* YMgZn2Ga2 (P-3m1): r²SCAN mean Bader basin volume (Y) 16.2 Å³, mean Bader basin volume (Mg) 6.4 Å³, mean Bader basin volume (Zn) 20.2 Å³, mean Bader basin volume (Ga) 23.7 Å³
* KNaIn$_2$Br$_8$ (I-4m2, No. 119): r²SCAN+rVV10 mean Bader basin volume (K) 20.9 Å³, mean Bader basin volume (Na) 11.0 Å³, mean Bader basin volume (In) 19.2 Å³, mean Bader basin volume (Br) 43.6 Å³
* K3Sc3PaS8 (R-3m): r²SCAN+rVV10 mean Bader basin volume (K) 21.0 Å³, mean Bader basin volume (Sc) 10.3 Å³, mean Bader basin volume (Pa) 19.6 Å³, mean Bader basin volume (S) 31.9 Å³
* SrGeN2 (C2/c): r²SCAN mean Bader basin volume (Sr) 16.2 Å³, mean Bader basin volume (Ge) 9.1 Å³, mean Bader basin volume (N) 15.6 Å³
* C$_{17}$H$_{19}$IN$_2$O (P-1, No. 2): r²SCAN+rVV10 mean Bader basin volume (C) 9.8 Å³, mean Bader basin volume (H) 6.4 Å³, mean Bader basin volume (O) 18.2 Å³, mean Bader basin volume (N) 11.2 Å³, mean Bader basin volume (I) 46.1 Å³
* PrVO$_3$ (P2$_1$/c, No. 14): r²SCAN+U mean Bader basin volume (Pr) 16.4 Å³, mean Bader basin volume (V) 7.6 Å³, mean Bader basin volume (O) 12.1 Å³
* ScMg$_2$Rh (I4/mmm, No. 139): r²SCAN mean Bader basin volume (Sc) 12.7 Å³, mean Bader basin volume (Mg) 15.7 Å³, mean Bader basin volume (Rh) 33.1 Å³
* SrCoZn$_2$Ga (P4/mmm, No. 123): r²SCAN mean Bader basin volume (Sr) 19.4 Å³, mean Bader basin volume (Co) 16.0 Å³, mean Bader basin volume (Zn) 20.6 Å³, mean Bader basin volume (Ga) 22.4 Å³
* RhSbO$_4$ (Imma, No. 74): r²SCAN mean Bader basin volume (Rh) 12.4 Å³, mean Bader basin volume (Sb) 10.0 Å³, mean Bader basin volume (O) 14.7 Å³
* zinc phosphorus trisulfide (R-3, No. 148): r²SCAN+rVV10 mean Bader basin volume (Zn) 11.2 Å³, mean Bader basin volume (P) 11.0 Å³, mean Bader basin volume (S) 25.4 Å³
* CuAg$_{14}$Zn (Amm2, No. 38): r²SCAN mean Bader basin volume (Cu) 13.9 Å³, mean Bader basin volume (Ag) 17.2 Å³, mean Bader basin volume (Zn) 13.9 Å³
* zinc orthotellurate (C2/c, No. 15): r²SCAN mean Bader basin volume (Zn) 9.7 Å³, mean Bader basin volume (Te) 8.5 Å³, mean Bader basin volume (O) 12.6 Å³